Simulation summary

Crystal; Case; Method; Remark; Result
β-Si₃N₄(0001) covered with NH₂ (6.0 nm⁻²) and NH (6.0 nm⁻²); band of the umbrella of CH3 bonded to C (2 modes per cell) at the reacting site after the step Ru(dmbd)(CO)3 → Ru(dmbd)(CO)2* + CO (dmbd = 2,3-dimethylbutadiene), 1.5 nm² cell; GGA-PBEsol; "such values missed their lab check in r2SCAN+rVV10; the product may have lower forms"; intensity-weighted band center in the harmonic approximation 1341 cm⁻¹
sinoite (disilicon dinitride oxide); C_N-P_Si pair, charge -1, spin 1/2, about C1 symmetry; HSE06 hybrid DFT; this charge is never the stable one; "sum of C atomic spin populations 0.02 electrons; sum of N atomic spin populations 0.28 electrons; sum of O atomic spin populations 0.18 electrons; sum of P atomic spin populations 0.45 electrons; sum of Si atomic spin populations 0.07 electrons"
Si self-diffusion in bulk diamond-cubic Si; charge 0; HSE06 hybrid DFT; "not checked against measurements; not relaxed in its magnetic state"; energy required to form a Si vacancy 4.25 eV
the reaction SiH3N(CH3)2* → N(CH3)2* + SiH3* on Si-terminated NbSi2(10-12) precovered with 16.9 Nb per nm²; 1.53 nm² cell; harmonic transition-state theory on RPBE//rev-vdW-DF2; "the surface itself rearranges; counts from the reactant's rearranged layer; the layer is metastable; only an estimate, as no saddle converged; may be too fast, as any rise to the separated fragments isn't counted"; log10 of the reaction probability per gas-surface collision at 300 °C 0.0